Calculated properties

When the reaction NiCp(NO)* → Ni(cyclo[CCHCHCHCH])(NO)* + H* on Ni-terminated δ-Ni2Si(100) (axes b < a < c) precovered with 7.6 H per nm² (simulation cell of 1.05 nm² in the surface plane) is calculated with harmonic transition-state theory on r2SCAN+rVV10//rev-vdW-DF2 (remark: the same calculation in rev-vdW-DF2 missed its lab check on clean surfaces' barriers; the layer rearranges into a higher form than its reference, and a lower one may exist; the barrier may be too high, as the path starts above the reactants' lowest state; may be too fast, as any rise to the separated fragments isn't counted), the log10 of the forward rate constant in s⁻¹ at 200 °C is -3.6, the log10 of the forward rate constant in s⁻¹ at 300 °C is -0.5 and the log10 of the forward rate constant in s⁻¹ at 400 °C is 1.6.
When C substituting for Y (CY) in orthorhombic yttrium trifluoride (No. 62) (atoms exchanged with reservoirs of the pure elements) is calculated with r2SCAN with HSE06 band edges (remark: not checked against measurements), the midgap formation energy is 15.77 eV and the thermodynamically stable charge state at EF = E_VBM + Eg/2 is -1 e.
When brittle cleavage along a (0001) sheet of Ta solutes occupying Ru lattice sites in ruthenium metal (Ru) (No. 194) (Ta at the cleaved surface after relaxation, Ta areal density 3.95 nm⁻², i.e. 1 per 4 in-plane primitive cells, uncharged cell, interlayer spacing 2.13 Å at the cut) is calculated with r2SCAN, the WF (of the face with Ta) is 4.96 eV.
We ran r2SCAN on hydrogen interstitial (H_i) in low-density amorphous InGaZnO₄, density 4.75 g/cc (Δμ = 0 relative to ½H₂, EF = CBM, sample 6 with 168 atoms) (remark: a learned potential made the glass; the activation energy is too high, to judge by measurements) and found that its ΔEf(min) + ΔEm(long-range) for charge state +1 is 0.30 eV.
When initially bare c-TaN(100), with 7.8 N per nm² each exchanged for 2 O (lateral cell area of 0.77 nm²) is calculated with rev-vdW-DF2//r2SCAN+rVV10 (remark: a rebuilt layer, which a real surface needn't reach; r2SCAN+rVV10's magnetism here may be an artefact; the slab may be too thin; the starting surface has a lower form), the work function Φ is 5.07 eV and the work function shift with respect to the unmodified surface is 1.56 eV.
When an O atom (bonded to 1 In and 3 Zn at 1.95 to 2.16 Å) in amorphous In-Zn oxide (In:Zn = 1:2) (defect-free, quenched sample 5) is calculated with HSE06 on r2SCAN geometries (remark: such values missed their lab check; a learned potential made the glass), the ¹⁷O quadrupolar coupling constant C_Q is 2.98 MHz.
When Ru at the Σ3 (111)[11̄0] symmetric tilt grain boundary in bcc W (occupying W lattice sites, 5.75 solutes per nm²) is calculated with r2SCAN, the shortest ruthenium-tungsten distance is 2.41 angstrom, the Bader partial charge on the Ru solute is -1.00 e and the extra boundary-normal displacement of the grains compared with the clean boundary (positive = expansion) is -0.26 angstrom.
When P on Si's site next to Y on Hf's site in HfSiO4 (I41/amd) (charge -2) is calculated with r2SCAN (remark: such values missed their lab check), the initial-state O 1s core-level binding energy shift relative to the pristine crystal for an atom 0.5 Å from the defect center is -0.46 eV, the initial-state O 1s core-level binding energy shift relative to the pristine crystal for an atom 2.2 Å from the defect center is 0.11 eV, the initial-state O 1s core-level binding energy shift relative to the pristine crystal for an atom 2.4 Å from the defect center is -0.15 eV, the O 1s binding energy shift from the defect-free crystal in the initial-state approximation, for one atom 2.7 Å from the defect centre (lower value of 2 site types at this distance) is -2.29 eV, the initial-state chemical shift of the oxygen 1s binding energy, referenced to the perfect lattice, for the atom with the higher value of 2 distinct kinds lying 2.7 Å from the centre of the defect is -0.82 eV and the O 1s binding energy shift from the defect-free crystal in the initial-state approximation, for one atom 3.0 Å from the defect centre (lower value of 2 site types at this distance) is -0.85 eV.
When Si–O bond cleavage in Si(OH)₃-OSi(OH)₃ (a cluster model of SiO₂) by H₃PO₄ in aqueous solution (no explicit water beyond the model, etchant concentration 1 mol·L⁻¹, secondary associative path (not the lowest found)) is calculated with ωB97M-V/C-PCM//B3LYP-D4 (remark: this method missed its lab check), the ΔG‡ at 25 °C (maximum rise in G from the reactants or any prior minimum) is 90.4 kJ mol⁻¹.
When a Ta–vacancy defect pair (TaW–VSe) in 2H-tungsten diselenide (No. 194) (2H polytype, at the measured lattice, charge -1, atom: Ta with 5 Se at 2.54 to 2.57 Å and 2 W at 3.09 Å, part of the defect) is calculated with HSE06 ΔSCF on r2SCAN geometries (remark: such values missed their lab check, which had only other elements; the frozen core may make Ta's shifts 10 to 20% too large), the ΔEB(Ta 4f) relative to Ta_W (q = -1) is 0.11 eV.
We ran PBEsol ΔSCF on r2SCAN+rVV10 geometries on a surface Cu atom (bonded to H and O; 1.1 Å below the adsorbate-free surface's top heavy atom; one of 3 alike) beside reacted trisilylamine (split into H8NSi3 (on Cu and O) and H (on Cu)) on pristine Cu₂O (111) facet (at a coverage of 0.81/nm²) (remark: its lab check passed, but had no case like this; another termination may be more stable; the surface is metastable, as it has a lower form; its calibration, in a metal, may not carry over; other products may be lower; less sure for a transition metal in a compound) and found that its binding energy Eb of the copper 2p3/2 level with respect to the vacuum level of the surface without adsorbates (calibrated to one measured line) is 938.00 eV.
We ran r2SCAN on the Σ3 (22-1)/(001)[1-10] asymmetric tilt grain boundary in fcc Cu (pulled perpendicular to the grain boundary at 0 K, cross-sectional lattice fixed, 42 sites, minimum width 2.5 Å, boundaries spaced 13 Å, plane waves to 450 eV, strain counted from the clean bicrystal) and found that its distance between the Cu–Cu neighbours stretched most by the load at the highest stress is 4.04 angstrom, its radius of the biggest void at the stress peak, to the nearest nucleus is 1.9 angstrom and its peak sideways sliding between neighbouring atoms at σ_max is 0.4 angstrom.
We ran RPBE//rev-vdW-DF2 on the reaction Ni(iPr-dad)2(g) + 19 O2(g) → Ni(s) + 12 CO2(g) + 4 HCN(g) + 14 H2O(g) (iPr-dad: 1,4-diisopropyl-1,4-diazabutadiene) (remark: this method missed its lab check, putting depositions too far uphill) and found that its reaction energy (electronic) is -72.18 eV, its free energy change of the reaction at 200 °C, 1 bar of each gas is -79.45 eV, its free energy change of the reaction at 300 °C, 1 bar of each gas is -80.94 eV and its free energy change of the reaction at 400 °C, 1 bar of each gas is -82.44 eV.
When the aqueous species Y(C₂HO₄)(H₂O)₆²⁺ (square antiprismatic, singlet, ligand bound by 2 carboxyl O, protonated at carboxyl O; ligand, in any protonation state: oxalate) is calculated with B3LYP-D4/C-PCM with no outer waters, the distance from the most positive H to its bonded O atom is 0.982 angstrom, the ZPE is 478.0 kJ mol⁻¹ and the CN of Y is 8.
When the band of the symmetric N-C stretch of CH3 bonded to N (one mode per cell) at the reacting site before the step SiMe3* → SiMe2* + Me* (earlier: SiMe3(NMe2) dissociates at its bond to NMe2) on bare iridium (111) substrate (lateral cell size 1.0 nm²) is calculated with r2SCAN+rVV10 (remark: such values missed their lab check in r2SCAN+rVV10), the harmonic frequency ω is 915 cm-1 and the harmonic wavenumber with deuterium substituted for hydrogen is 796 cm-1.
We ran DD-r2SCAN on Mn substituting for Al (MnAl) in rhombohedral lanthanum aluminum oxide (most favourable atomic arrangement for each defect charge) (remark: rough, as the host's stress is far from linear; the supercell may bias an open shell's anisotropy; not checked against measurements) and found that its lowest eigenvalue of the elastic dipole tensor in charge state -1, with the Fermi level at the VBM (positive for lattice expansion) is 16.0 eV, its second-largest principal value of the elastic dipole tensor Pij at q = -1 with the Fermi level at the valence band edge (positive sign for expansion) is 18.6 eV and its largest principal value of the elastic dipole tensor in charge state -1 with the Fermi level at the VBM (positive for lattice expansion) is 18.6 eV.
We ran HSE06 on r2SCAN geometries on a Ga atom (bonded to 5 O; 3.21 Å from the defect) at an O vacancy holding one H (charge +1; as H on metal; the missing O was bonded to 3 Ga; nearest metals Ga at 1.8 Å, Ga at 2.1 Å, Ga at 2.4 Å, Ga at 3.2 Å and Ga at 3.5 Å) in amorphous form of Ga₂O₃ (remark: such values missed their lab check; a learned potential made the glass) and found that its C_Q (e²qQ/h) of ⁷¹Ga is -15.8 MHz.
When the reaction SiH2I2* → SiHI2* + H* on Co/Si-terminated CoSi(100) precovered with 8.5 Cl per nm² (1.17 nm² cell) is calculated with harmonic transition-state theory on RPBE//rev-vdW-DF2 (remark: the surface itself rearranges; it may split as it lands; the layer rearranges into a higher form than its reference, and a lower one may exist; the reactant is unbound in this method, so this means little), the log10 of the forward rate constant in s⁻¹ at 200 °C is -20.7, the log10 of the forward rate constant in s⁻¹ at 300 °C is -14.9 and the log10 of the forward rate constant in s⁻¹ at 400 °C is -10.9.
When a La–Y defect pair (LaHf–YHf) in monoclinic hafnium dioxide (No. 14) (charge -1, spin 1/2, about C1 symmetry, nucleus: Y with 7 O at 2.15 to 2.46 Å, part of the defect, 2.17 Å from the atom with the most spin) is calculated with PBEsol on HSE06 geometries (remark: this charge is never the stable one; the isotropic part lacks core polarization), the ⁸⁹Y Fermi contact coupling a_iso is 5.20 MHz and the A_dip(⁸⁹Y) (A∥ = A_iso + 2A_dip) is -0.60 MHz.
We ran r2SCAN on a Se–vacancy defect pair (SeSi–VSi) in 3C-silicon carbide (No. 216) (at the global minimum of its migration energy profile) (remark: not checked against measurements) and found that its lowest eigenvalue of the elastic dipole tensor in charge state +1, with the Fermi level at the VBM (positive for lattice expansion) is -26.0 eV, its second-largest principal value of the elastic dipole tensor Pij at q = +1 with the Fermi level at the valence band edge (positive sign for expansion) is -1.2 eV and its largest principal value of the elastic dipole tensor in charge state +1 with the Fermi level at the VBM (positive for lattice expansion) is 5.7 eV.
We ran HSE06 on r2SCAN geometries on a Zn atom (neighbours O at 1.89, 1.99 and 2.05 Å; H at 1.64 Å; nearest metal In at 3.00 Å; 1.64 Å from the defect) at an O vacancy holding two H (charge 0; as two H on metals; the missing O was bonded to 3 In and 1 Zn; nearest metals In at 2.2 Å, Zn at 2.2 Å, In at 2.3 Å, In at 2.5 Å and Ga at 3.2 Å) in amorphous In-Ga-Zn oxide (In:Ga:Zn = 4:1:1) (remark: such values missed their lab check; a learned potential made the glass) and found that its C_Q(⁶⁷Zn) is 20.7 MHz and its electric field gradient asymmetry parameter is 0.74.
We ran r2SCAN on r2SCAN+rVV10 geometries on a Cl atom (bonded to 3 Pt of the surface) of the adsorbed product of the step AlCl3 → AlCl2* + Cl* on bare Pt(111) (coverage 0.94 per nm²) (remark: the program warned about the relaxation's electronic state; the product may have lower forms) and found that its initial-state Bader charge of Cl (no core hole) is -0.29 e, its Bader charge on Cl in the core-hole state, including the charge of the hole is 0.04 e and its number of electrons gained by the adsorbate on core-hole formation from Bader analysis, which overestimates the charge transfer is 0.70.
We ran rev-vdW-DF2//r2SCAN+rVV10 on the reaction O-AlEt2* + H2O2 → O-AlEt(OOH)* + C2H6 (co-reactant's ligand exchange; following O-H* + AlEt3 → O-AlEt2* + C2H6; the grafted Al is bonded to one O and one OH of the surface) on α-cristobalite SiO₂(101) at a hydroxyl coverage of 4.9 nm⁻² (one OH per silanol Si) (periodic cell with a 1.63 nm² cross section) (remark: r2SCAN+rVV10 missed its lab check on barriers) and found that its forward barrier from the adsorbed state is 0.65 eV, its saddle-point energy relative to the reactant asymptote is -0.21 eV and its reverse activation barrier Ea,r with respect to the adsorbed products is 1.11 eV.
When CO-precovered Rh(211) (7.3 CO per nm²) with adsorbed Rh(CH₂CHCH₂)₃ (simulation cell of 1.78 nm² in the surface plane) is calculated with rev-vdW-DF2 (remark: this method missed its lab check on clean surfaces; an adsorbed state may be short-lived; it may split as it lands; it binds differently on the clean surface), the change in E_ads with respect to the pristine surface (positive = less strongly bound) is 1.77 eV.
When a Zr atom (in C8H25N4Zr; bonded to 4 N, and to 2 O of the surface) of reacted Zr(NMe2)4 (turned into C8H25N4Zr (with H from the slab, on O)) on a-Al₂O₃ functionalized with OH at 7.2 groups/nm² (at a coverage of 0.45/nm²) is calculated with HSE06 ΔSCF on r2SCAN+rVV10 geometries (remark: not checked against measurements; one small patch, and a learned potential made the glass; the surface is metastable, as it has a lower form; other products may be lower; less sure for a transition metal in a compound), the Zr 3d5/2 binding energy shift referenced to Zr bonded to 4 N in gas-phase tetrakis(dimethylamido)zirconium is 0.17 eV.
When the polar Pca2₁ phase of Hf₀.₅Zr₀.₅O₂ with 3.12 cat.% La and F on 1.56% of anion sites (stress-free, one SQS (Zr₁₆Hf₁₅LaO₆₃F), homogeneous switching, polar layers become spacers and spacers become polar) is calculated with PBEsol (remark: the same calculation in r2SCAN+rVV10 missed its lab check; another path to the same state is lower; real films switch at far lower fields), the intrinsic Ec from the steepest slope of the path (forward) is 15.0 MV/cm and the Ec (intrinsic, max. path slope, backward) is 12.7 MV/cm.
When one fluorine atom introduced into the amorphous Ta₅₀C₂₅N₂₅ structure (one simulation box, energy maximum along the lowest-barrier percolating route, surrounded by Ta at 2.03, 2.11 and 2.18 Å, before zero-point correction) is calculated with RPBE on rescaled r2SCAN geometries (remark: not checked against measurements; for H in metallic glasses such barriers are mostly above the measured ones; a learned potential made the glass), the activation energy Qp for permeation from gaseous F₂ on a per-atom basis is -0.34 eV and the Ea for diffusion is 2.64 eV.
When the band of the bend of SiH bonded to three Si (24 modes per cell) on H/Si(110) at 1 ML coverage (one H atop each surface Si) (lateral cell size 1.3 nm²) is calculated with rev-vdW-DF2 (remark: not checked against measurements), the IR band intensity per simulation cell (electric field along the surface normal) is 16 km/mol.
When a bilayer of α-In₂Se₃-type Al₂Te₃, top layer fourfold side down and bottom layer fourfold side up, sliding from AcBbA BcCaB to AcBbA CaAbC stacking (registry given bottom first, anions in caps) is calculated with rev-vdW-DF2 (remark: the same calculation in r2SCAN+rVV10 missed its lab check; sensitive to the choice of valence shells), the domain wall (DW) width (shear type, Frenkel-Kontorova estimate) is 4.04 nm.
When an unsupported (0001) nanosheet of 7 cation layers taken from the wurtzite polymorph of AlN (P6_3mc) (2 × 2, OH⁻ and H⁺ adsorbed on the positive and negative faces respectively, 3 of each per cell, 1 La for Al per 33 Å² cell in the middle layers) is calculated with r2SCAN+rVV10 (remark: not checked against measurements), the average bond-vector distortion on doping, cation layer 7 counted from the P⁺ face is 0.01 angstrom.
We ran PBEsol ΔSCF on r2SCAN+rVV10 geometries on a Cl atom (in BCl2; bonded to B; one of 2 alike) of reacted BCl3 (split into BCl2 (on O) and Cl (on Zn)) on fluorinated wurtzite ZnO(101̄0) slab, 11.9 F per nm² (at a coverage of 0.75/nm²) (remark: not checked against measurements; the surface is metastable, as it has a lower form; other products may be lower) and found that its chemical shift ΔEb of the chlorine 2p3/2 binding energy relative to chlorine bonded to boron in BCl₃ vapour is -0.65 eV.
When titanium disilicide (TiSi₂) (No. 180) (C40 phase, pure shear stress on the (112̄1) plane in the [1̄21̄3̄] direction) is calculated with r2SCAN, the shear modulus G at small strain is 124 GPa.